DFT results

Zr2NiP2 (P63/mmc), r2SCAN structure; HSE06 + Boltzmann transport with a constant mean free path (remark: the same calculation in r2SCAN missed its lab check); ordinary RH at 295 K (H ∥ a, low-field limit, negative if electron-like) -12.5 ×10⁻¹⁰ m³/C; ordinary weak-field Hall coefficient at 295 K with the field along the c axis (negative for electron-like carriers) -23.6 ×10⁻¹⁰ m³/C; direction-averaged ordinary low-field Hall coefficient RH at 295 K (negative for electrons) -16.2 ×10⁻¹⁰ m³/C
Ni3Sn (P63/mmc), r2SCAN structure; HSE06 + Boltzmann transport with a constant relaxation time (remark: the same calculation in r2SCAN missed its lab check on Hall coefficients for a constant mean free path; the mean Hall coefficient's sign depends on the scattering that is assumed; so anisotropic that a polycrystal's value can lie far from the mean); ordinary RH at 295 K (H ∥ a, low-field limit, negative if electron-like) -0.410 ×10⁻¹⁰ m³/C; ordinary weak-field Hall coefficient at 295 K with the field along the c axis (negative for electron-like carriers) -1.42 ×10⁻¹⁰ m³/C; direction-averaged ordinary low-field Hall coefficient RH at 295 K (negative for electrons) -0.745 ×10⁻¹⁰ m³/C
SnNbS2 (P63/mmc), r2SCAN structure; LAK + Boltzmann transport with a constant relaxation time (remark: the same calculation in r2SCAN missed its lab check on Hall coefficients for a constant mean free path; the mean Hall coefficient's sign depends on the scattering that is assumed; so anisotropic that a polycrystal's value can lie far from the mean); ordinary RH at 295 K (H ∥ a, low-field limit, negative if electron-like) 1.58 ×10⁻¹⁰ m³/C; ordinary weak-field Hall coefficient at 295 K with the field along the c axis (negative for electron-like carriers) -0.678 ×10⁻¹⁰ m³/C; direction-averaged ordinary low-field Hall coefficient RH at 295 K (negative for electrons) 0.830 ×10⁻¹⁰ m³/C
MnP-type RhSb, r2SCAN structure, axes b < a < c; PBEsol + Boltzmann transport with a constant mean free path (remark: the same calculation in r2SCAN missed its lab check; the mean Hall coefficient's sign depends on the scattering that is assumed); ordinary RH at 295 K (H ∥ a, low-field limit, negative if electron-like) 0.506 ×10⁻¹⁰ m³/C; weak-field ordinary Hall coefficient at 295 K with the magnetic field along the b axis -4.06 ×10⁻¹⁰ m³/C; ordinary weak-field Hall coefficient at 295 K with the field along the c axis (negative for electron-like carriers) 0.189 ×10⁻¹⁰ m³/C; direction-averaged ordinary low-field Hall coefficient RH at 295 K (negative for electrons) -1.12 ×10⁻¹⁰ m³/C